DFT-PBEsol run on h-BN, defect pair of hydrogen in an interstitial position and a boron antisite on the nitrogen site, Cs-symmetric defect with net charge 0, using measured cell parameters finished: defect bond length d_H-B (shortest) = 1.250 Å
DFT (r2SCAN) run on GaP (F-43m) with Si on 6.25% of the P sites (1.5×10²¹ cm⁻³), periodic array of neutral dopants, at the undoped r2SCAN lattice (remark: not checked against measurements) finished: change in the Fermi level's distance below the VBM on including SOC (rigid bands of the undoped host holding as many holes) = 0.027 eV
DFT (r2SCAN) run on amorphous oxide with a metal composition of In:Ga:Zn = 1:1:2, O atom (bonded to 2 In and 1 Ga; 3.68 Å from the defect) at interstitial H (charge +1; as a hydroxyl; nearest metals Zn at 2.4 Å, In at 2.6 Å, In at 2.7 Å, Zn at 2.9 Å and Zn at 3.0 Å) (remark: not checked against measurements; a learned potential made the glass; without the cell's charged background, about 0.2 eV higher per unit of positive charge; with the core hole its sign may differ) finished: O 1s binding energy shift without final-state effects, relative to the O average in the defect-free film = 0.26 eV, O 1s binding energy shift without final-state effects, relative to the same atom in the absence of the defect = 0.26 eV
TASK on r2SCAN geometries run on InAlP2 (P-4m2) with Mg on 6.25% of the Al sites (6.8×10²⁰ cm⁻³), ordered alloy, periodic array of neutral dopants, at the undoped r2SCAN lattice, no spin-orbit coupling (remark: the same calculation in HSE06 missed its lab check) finished: optical effective mass along c of the undoped host in the rigid-band approximation at the same hole concentration = 0.723 m₀, optical mass for E ⊥ c in the rigid-band model of the undoped crystal at matched hole density = 0.613 m₀
LAK with a full core hole on r2SCAN geometries run on amorphous oxide with a metal composition of In:Ga:Zn = 5:1:3, O atom (neighbours Zn at 1.91 Å (which has 4 O), In at 2.00 Å (4 O), In at 2.02 Å (5 O)), pristine structure from quench run 5, 1 eV line broadening, absolute energy scale set by the measured peak of ZnO (remark: such values missed their lab check; a learned potential made the glass) finished: O K-edge onset energy (σ = 0.25 Mb) = 531.44 eV, center of gravity of the O K-edge absorption from 528 to 548 eV = 538.44 eV, energy of the 1st of 4 peaks in the oxygen K-edge X-ray absorption spectrum = 533.2 eV, O K-edge XAS peak position (peak 2 of 4) = 535.5 eV, energy of the 3rd of 4 absorption maxima at the oxygen K edge = 537.0 eV, O K-edge XANES peak energy (peak 4 of 4) = 546.1 eV
RPBE//rev-vdW-DF2 run on carbon adatom on nitrogen-precovered iridium (111) (5.8 × 10¹⁴ N atoms/cm²), lateral cell area: 1.03 nm² (remark: the same calculation in rev-vdW-DF2 missed its lab check on clean surfaces) finished: reaction energy of formation from gaseous CH4 and gaseous H2 = 2.81 eV, adsorption energy difference from the bare surface (positive if weaker) = 1.08 eV
r2SCAN ΔSCF on HSE06 geometries run on HfO2 on (001) silicon, Si atom (bonded to 1 Cl at 2.14 Å and 3 Si at 2.31 to 2.41 Å; bonded to the added Cl; 1.0 Å into the Si from the interface) at a Si dangling bond (backed by three Si) with added Cl (charge 0; at the interface) in a stack (remark: atoms' shifts narrowly missed their lab check; one small model of the interface; the frozen core made Si's shifts 12% too large in test molecules) finished: ΔE_B(Si 2p) referenced to the mean E_B inside the Si without the defect = 0.70 eV
optB88-vdW//rev-vdW-DF2 run on the reaction TiCpCl3* → TiCpCl2* + Cl* on Al-terminated Al3Ti(110) precovered with 17.1 Al per nm², 1.4 nm² cell (remark: the same calculation in rev-vdW-DF2 missed its lab check on clean surfaces' barriers; the path may rise further; only an estimate, as no saddle converged) finished: activation energy from the adsorbed reactant = 0.21 eV, E_TS relative to the gas-phase reactant = -0.70 eV